First-principles data

[r2SCAN] Mg5Ga4Al4 (space group I4/m): width of hyperbolic range = 0.00 eV, mean interband ε2 from 800 to 2500 nm = 59
[r²SCAN+rVV10] TlLaZnSe3 (space group Cmcm): mean Bader basin volume (Tl) = 31.1 Å³, mean Bader basin volume (La) = 21.6 Å³, mean Bader basin volume (Zn) = 14.5 Å³, mean Bader basin volume (Se) = 35.0 Å³
[r2SCAN] tetragonal V4CrMn5 intermetallic (space group P4/mmm): electrons per atom (filled shells, V 3d) = 3.9, band centre from the Fermi level (filled shells, V 3d) = -1.88 eV, electrons per atom (filled shells, Cr 3d) = 5.0, band centre from the Fermi level (filled shells, Cr 3d) = -2.72 eV, electrons per atom (filled shells, Mn 3d) = 5.7, band centre from the Fermi level (filled shells, Mn 3d) = -2.64 eV
[r2SCAN] RbK3Cr2O8 (space group P-3m1): volume = 18.6 Å³/atom